Computed values

compound & symmetry & method & result \\
\hline
C18S2F10 & #2 & r2SCAN+rVV10 & 2p-projected electron count per C site in the occupied bands 2.4; barycentre of the filled part of the C 2p band referenced to the valence band edge Ev -6.16 eV; 3p-projected electron count per S site in the occupied bands 3.8; barycentre of the filled part of the S 3p band referenced to the valence band edge Ev -4.04 eV; 2p-projected electron count per F site in the occupied bands 5.2; barycentre of the filled part of the F 2p band referenced to the valence band edge Ev -6.82 eV \\
MnCdGeCl6 & #102 & r2SCAN+U+rVV10 & 4p-projected electron count per Ge site in the occupied bands 1.5; 3p-projected electron count per Cl site in the occupied bands 5.6; barycentre of the filled part of the Cl 3p band referenced to the valence band edge Ev -2.60 eV \\
VBaKCl6 & #163 & r2SCAN+U+rVV10 & 3p-projected electron count per Cl site in the occupied bands 5.6; barycentre of the filled part of the Cl 3p band referenced to the valence band edge Ev -2.12 eV \\
BeRb2Te2 & #72 & r2SCAN+rVV10 & 4p-projected electron count per Rb site in the occupied bands 6.0; barycentre of the filled part of the Rb 4p band referenced to the valence band edge Ev -11.11 eV; 5s-projected electron count per Te site in the occupied bands 1.7; barycentre of the filled part of the Te 5s band referenced to the valence band edge Ev -9.86 eV; 5p-projected electron count per Te site in the occupied bands 4.8; barycentre of the filled part of the Te 5p band referenced to the valence band edge Ev -1.35 eV \\
NaSeF5 & #62 & DFT (r2SCAN) & 4p-projected electron count per Se site in the occupied bands 1.7; barycentre of the filled part of the Se 4p band referenced to the valence band edge Ev -5.37 eV; 2p-projected electron count per F site in the occupied bands 5.5; barycentre of the filled part of the F 2p band referenced to the valence band edge Ev -2.77 eV \\
Pt4Sc3La2 & #14 & DFT (r2SCAN) & 5d-projected electron count per Pt site in the occupied bands 9.0; mean energy of the filled platinum 5d states measured from the Fermi level -3.68 eV \\
Au3Cs8Br4F & #166 & r2SCAN+rVV10 & 2p-projected electron count per F site in the occupied bands 5.8; barycentre of the filled part of the F 2p band referenced to the valence band edge Ev -1.71 eV \\
RuFeBa2O6 & #225 & r2SCAN+U & 5p-projected electron count per Ba site in the occupied bands 5.9; barycentre of the filled part of the Ba 5p band referenced to the valence band edge Ev -10.62 eV; 3d-projected electron count per Fe site in the occupied bands 5.7; barycentre of the filled part of the Fe 3d band referenced to the valence band edge Ev -6.12 eV; 4d-projected electron count per Ru site in the occupied bands 5.6; barycentre of the filled part of the Ru 4d band referenced to the valence band edge Ev -4.06 eV \\
Tl2CeSb2Se6 & C2/m & r2SCAN+rVV10 & 5s-projected electron count per Sb site in the occupied bands 1.9; barycentre of the filled part of the Sb 5s band referenced to the valence band edge Ev -7.99 eV; 5p-projected electron count per Sb site in the occupied bands 2.4; 4p-projected electron count per Se site in the occupied bands 4.5; barycentre of the filled part of the Se 4p band referenced to the valence band edge Ev -2.18 eV \\
Ba6Sb3P & #14 & r2SCAN+rVV10 & 5p-projected electron count per Ba site in the occupied bands 6.0; barycentre of the filled part of the Ba 5p band referenced to the valence band edge Ev -13.21 eV; 5s-projected electron count per Sb site in the occupied bands 1.8; barycentre of the filled part of the Sb 5s band referenced to the valence band edge Ev -7.47 eV; 5p-projected electron count per Sb site in the occupied bands 4.9; barycentre of the filled part of the Sb 5p band referenced to the valence band edge Ev -0.64 eV \\
Tm2O3 & #206 & DFT (r2SCAN) & 5d-projected electron count per Tm site in the occupied bands 1.2; barycentre of the filled part of the Tm 5d band referenced to the valence band edge Ev -2.08 eV; 2p-projected electron count per O site in the occupied bands 4.9; barycentre of the filled part of the O 2p band referenced to the valence band edge Ev -1.48 eV \\
Y4PS3 & #139 & DFT (r2SCAN) & 4d-projected electron count per Y site in the occupied bands 2.1; 3p-projected electron count per P site in the occupied bands 3.9; mean energy of the filled phosphorus 3p states measured from the Fermi level -3.62 eV; 3p-projected electron count per S site in the occupied bands 4.7; mean energy of the filled sulfur 3p states measured from the Fermi level -5.46 eV \\
NiSbSe & #31 & DFT (r2SCAN) & 4p-projected electron count per Se site in the occupied bands 4.5; mean energy of the filled selenium 4p states measured from the Fermi level -4.13 eV \\
Zn13Nb & #12 & DFT (r2SCAN) & 4d-projected electron count per Nb site in the occupied bands 5.7; mean energy of the filled niobium 4d states measured from the Fermi level -1.82 eV; 3d-projected electron count per Zn site in the occupied bands 10; mean energy of the filled zinc 3d states measured from the Fermi level -7.51 eV \\
CrPdO4 & #109 & DFT (r2SCAN) & 4d-projected electron count per Pd site in the occupied bands 7.8; mean energy of the filled palladium 4d states measured from the Fermi level -4.73 eV; 3d-projected electron count per Cr site in the occupied bands 4.0; mean energy of the filled chromium 3d states measured from the Fermi level -3.43 eV; 2p-projected electron count per O site in the occupied bands 4.8; mean energy of the filled oxygen 2p states measured from the Fermi level -4.09 eV \\
ZnMnO(AsO4) & Pnma & r2SCAN+U & 4p-projected electron count per As site in the occupied bands 1.2; barycentre of the filled part of the As 4p band referenced to the valence band edge Ev -6.20 eV; 2p-projected electron count per O site in the occupied bands 5.1; barycentre of the filled part of the O 2p band referenced to the valence band edge Ev -3.85 eV \\
V4O13As2 & #1 & DFT (r2SCAN) & 3d-projected electron count per V site in the occupied bands 3.0; barycentre of the filled part of the V 3d band referenced to the valence band edge Ev -3.70 eV; 4s-projected electron count per As site in the occupied bands 0.5; barycentre of the filled part of the As 4s band referenced to the valence band edge Ev -10.59 eV; 4p-projected electron count per As site in the occupied bands 1.1; barycentre of the filled part of the As 4p band referenced to the valence band edge Ev -6.87 eV \\
Cs2Cu(SeO4)2 & P-1 & r2SCAN+U & 2p-projected electron count per O site in the occupied bands 4.9; barycentre of the filled part of the O 2p band referenced to the valence band edge Ev -2.32 eV \\
In9Pd2La3 & #71 & DFT (r2SCAN) & 5d-projected electron count per La site in the occupied bands 2.1; mean energy of the filled lanthanum 5d states measured from the Fermi level -2.11 eV; 4f-projected electron count per La site in the occupied bands 0.1; mean energy of the filled lanthanum 4f states measured from the Fermi level -1.57 eV; 4d-projected electron count per Pd site in the occupied bands 9.3; mean energy of the filled palladium 4d states measured from the Fermi level -3.06 eV \\
Ca2MnPd3Ge4 & P-4m2 & DFT (r2SCAN) & 3d-projected electron count per Mn site in the occupied bands 5.6; mean energy of the filled manganese 3d states measured from the Fermi level -3.03 eV; 4d-projected electron count per Pd site in the occupied bands 9.3; mean energy of the filled palladium 4d states measured from the Fermi level -3.66 eV; 4s-projected electron count per Ge site in the occupied bands 1.5; mean energy of the filled germanium 4s states measured from the Fermi level -8.68 eV \\
GaAu6Mn2 & #136 & DFT (r2SCAN) & 3d-projected electron count per Mn site in the occupied bands 5.5; mean energy of the filled manganese 3d states measured from the Fermi level -3.55 eV; 5d-projected electron count per Au site in the occupied bands 9.7; mean energy of the filled gold 5d states measured from the Fermi level -4.95 eV; 4s-projected electron count per Ga site in the occupied bands 1.4; mean energy of the filled gallium 4s states measured from the Fermi level -7.21 eV \\
YNaSi2O6 & #15 & DFT (r2SCAN) & 4d-projected electron count per Y site in the occupied bands 1.1; barycentre of the filled part of the Y 4d band referenced to the valence band edge Ev -2.61 eV; 3p-projected electron count per Si site in the occupied bands 0.9; barycentre of the filled part of the Si 3p band referenced to the valence band edge Ev -4.03 eV; 2p-projected electron count per O site in the occupied bands 5.1; barycentre of the filled part of the O 2p band referenced to the valence band edge Ev -2.24 eV \\
CH5NTeZn & #61 & r2SCAN+rVV10 & 2p-projected electron count per N site in the occupied bands 3.9; barycentre of the filled part of the N 2p band referenced to the valence band edge Ev -6.29 eV; 1s-projected electron count per H site in the occupied bands 0.5; barycentre of the filled part of the H 1s band referenced to the valence band edge Ev -6.26 eV; 3d-projected electron count per Zn site in the occupied bands 10; barycentre of the filled part of the Zn 3d band referenced to the valence band edge Ev -6.03 eV \\
Ni4Sc3Ge2Si2 & #71 & DFT (r2SCAN) & 4p-projected electron count per Ge site in the occupied bands 3.2; mean energy of the filled germanium 4p states measured from the Fermi level -2.95 eV; 3p-projected electron count per Si site in the occupied bands 3.2; mean energy of the filled silicon 3p states measured from the Fermi level -3.73 eV \\
InPt2Mg4Si & #187 & DFT (r2SCAN) & 5d-projected electron count per Pt site in the occupied bands 9.2; mean energy of the filled platinum 5d states measured from the Fermi level -3.97 eV; 5s-projected electron count per In site in the occupied bands 1.4; mean energy of the filled indium 5s states measured from the Fermi level -6.28 eV; 5p-projected electron count per In site in the occupied bands 3.0; mean energy of the filled indium 5p states measured from the Fermi level -3.17 eV \\
Bi5Sc6Te & #12 & r2SCAN+rVV10 & 3d-projected electron count per Sc site in the occupied bands 1.8; mean energy of the filled scandium 3d states measured from the Fermi level -2.50 eV; 6s-projected electron count per Bi site in the occupied bands 1.7; mean energy of the filled bismuth 6s states measured from the Fermi level -11.37 eV; 6p-projected electron count per Bi site in the occupied bands 4.0; mean energy of the filled bismuth 6p states measured from the Fermi level -2.84 eV \\
Nb3NpCs2O12 & #166 & DFT (r2SCAN) & 4d-projected electron count per Nb site in the occupied bands 2.5; barycentre of the filled part of the Nb 4d band referenced to the valence band edge Ev -3.45 eV; 2p-projected electron count per O site in the occupied bands 4.7; barycentre of the filled part of the O 2p band referenced to the valence band edge Ev -2.18 eV \\
In2ZnPbO6 & #146 & DFT (r2SCAN) & 5s-projected electron count per In site in the occupied bands 0.6; barycentre of the filled part of the In 5s band referenced to the valence band edge Ev -4.59 eV; 5p-projected electron count per In site in the occupied bands 0.7; barycentre of the filled part of the In 5p band referenced to the valence band edge Ev -2.89 eV; 2p-projected electron count per O site in the occupied bands 5.0; barycentre of the filled part of the O 2p band referenced to the valence band edge Ev -1.97 eV \\
GaIn2Tl3I6 & #12 & r2SCAN+rVV10 & 6s-projected electron count per Tl site in the occupied bands 2.0; barycentre of the filled part of the Tl 6s band referenced to the valence band edge Ev -4.82 eV; 6p-projected electron count per Tl site in the occupied bands 1.0; 5s-projected electron count per In site in the occupied bands 1.9; barycentre of the filled part of the In 5s band referenced to the valence band edge Ev -3.02 eV; 5p-projected electron count per In site in the occupied bands 1.0 \\
C26H22Bi2Br6S4 & #2 & r2SCAN+rVV10 & 3p-projected electron count per S site in the occupied bands 4.0; 4p-projected electron count per Br site in the occupied bands 5.4; barycentre of the filled part of the Br 4p band referenced to the valence band edge Ev -2.24 eV \\
Ca2MgPt3Ga4 & P-4m2 & DFT (r2SCAN) & 5d-projected electron count per Pt site in the occupied bands 9.1; mean energy of the filled platinum 5d states measured from the Fermi level -3.59 eV; 4s-projected electron count per Ga site in the occupied bands 1.3; mean energy of the filled gallium 4s states measured from the Fermi level -6.71 eV; 4p-projected electron count per Ga site in the occupied bands 2.5; mean energy of the filled gallium 4p states measured from the Fermi level -3.09 eV \\
CuAgSe2 & #12 & DFT (r2SCAN) & 4d-projected electron count per Ag site in the occupied bands 9.8; mean energy of the filled silver 4d states measured from the Fermi level -3.97 eV; 3d-projected electron count per Cu site in the occupied bands 9.5; mean energy of the filled copper 3d states measured from the Fermi level -3.17 eV; 4p-projected electron count per Se site in the occupied bands 4.6; mean energy of the filled selenium 4p states measured from the Fermi level -3.28 eV \\